Calculated properties

1. LaPb3 [Pm-3m], on the lattice of LaIn3: PBEsol (remark: doubtful) ⟨vF⟩ 5.728 10⁵ m/s
2. alpha-GaN: r²SCAN+rVV10 calculated bandgap 2.32 eV; vs expt.: band gap 3.5 eV (hexagonal, 0 K)
3. Eu₂CdZn [#123], at 2 GPa: PBEsol ΔV/V0 -4.377 %
4. NbMnCoAl [#216], -1% biaxial strain in the (001) plane: MACE-MPA-0 (machine-learned potential) strain energy 2.347 meV per atom, average in-plane stress (tensile positive) -2.837 GPa
5. In₃PAs₂ [#44]: PBEsol lowest zone-center optical phonon frequency (negative if imaginary) 51.46 cm^-1
6. Ba2PbSnO6 [C2/m]: r2SCAN calculated Eg (direct) 0.567 eV
7. BiScS₃ [#161], at 0.5 GPa: PBE0 calculated bandgap 3.08 eV
8. TaMoN₂ [#194], +0.75% biaxial strain in the (10-10) plane: MACE-MPA-0 (machine-learned potential) strain energy 2.484 meV per atom, average in-plane stress (tensile positive) 4.961 GPa
9. Sn₃SiO₈ [#5], on the lattice of SiGe3O8: r2SCAN electron effective mass 0.39 m_0
10. LiAg₇ [#225], on the lattice of LiPd7: GFN1-xTB (tight binding) longitudinal sound velocity vl (polycrystalline) 5.601 km s⁻¹, polycrystalline shear wave velocity 2.361 km s⁻¹, θD^el 319.9 K
11. TiSiO4 [P-3m1], at 2 GPa: r2SCAN directionally averaged hole effective mass (harmonic mean) 1.152 m_0
12. WMoO₄ [#65], -1.5% uniaxial strain along [010]: PBE volume 11.1 Å³ per atom
13. MnFe₂ [#164], -0.75% biaxial strain in the (10-10) plane: revTPSS magnetization M 1.78 μ_B/atom
14. ZrSnTe₄, sheet, +3.2% biaxial strain in its plane: PET-OMat-S (machine-learned potential) strain energy 13.04 meV per atom, mean in-plane 2D stress (positive = tensile) 1.247 N/m
15. SrAl₂SnO₆ [#155]: LAK (remark: doubtful: it includes the strain energy of another functional's geometry) formation energy -2.71 eV atom⁻¹
16. HfTiCl₈ [#3], +1.5% uniaxial strain along [001]: PBE+D3(BJ) longest Cl bond length in the first coordination shell 2.643 Å, average transverse strain -0.409 %